DFT results

m-ZrO₂, chlorine-on-oxygen substitution, charge 0, spin 1/2, on the O site with 3 Zr at a mean 2.09 Å, about C1 symmetry, nucleus: Zr with 7 O at 2.06 to 2.28 Å, 3.12 Å from the atom with the most spin; r2SCAN on HSE06 geometries (remark: hardly checked against measurements for such a metal; much of the isotropic part may be the PAW potential's error; the isotropic part is numerically unsure by about 3 MHz; the orbital term is left out, and may be large; the isotropic part lacks core polarization; in a test radical the isotropic part was over 25% off the all-electron value); ⁹¹Zr Fermi contact term A_iso 28.1 MHz